Calculated properties

* CdSn2TeS2 (Cmcm): OFR2 density of states within about 0.4 eV of the Fermi energy 0.101 states/eV per atom
* SnTi8 (I4/mmm), neutral Sn antisite on the Ti site (next to 2 Sn and 10 Ti), Sn-rich limit, 27-atom supercell: r²SCAN+SOC (remark: doubtful: it includes the strain energy of another functional's geometry) formation energy -0.60 eV